First-principles data

Crystal	Space group	Theory	Result
Ca2Zn5In	Cmcm	DFT-r2SCAN	product of resistivity and electron mean free path along the least favourable axis 27.0 ×10⁻¹⁶ Ω m²
Zn6RhLa2	P-3m1, #164	DFT-r2SCAN	product of resistivity and electron mean free path along the least favourable axis 16.1 ×10⁻¹⁶ Ω m²
CuCoLa3	P-1, #2	DFT-r2SCAN	product of resistivity and electron mean free path along the least favourable axis 28.6 ×10⁻¹⁶ Ω m²
CuHfAs2	P4/nmm, #129	DFT-r2SCAN	product of resistivity and electron mean free path along the least favourable axis 44.1 ×10⁻¹⁶ Ω m²
Sn4ZnPd3Ba2	P-4m2, #115	DFT-r2SCAN	product of resistivity and electron mean free path along the least favourable axis 32.1 ×10⁻¹⁶ Ω m²
Sn9In2Sr3	Immm, #71	DFT-r2SCAN	product of resistivity and electron mean free path along the least favourable axis 29.8 ×10⁻¹⁶ Ω m²
LiMgHf2Rh4	R-3m	DFT-r2SCAN	product of resistivity and electron mean free path along the least favourable axis 14.7 ×10⁻¹⁶ Ω m²
ordered V3W0.5Mo1.5	P21/m, #11	DFT-r2SCAN	product of resistivity and electron mean free path along the least favourable axis 9.33 ×10⁻¹⁶ Ω m²; transport spin polarisation 30 %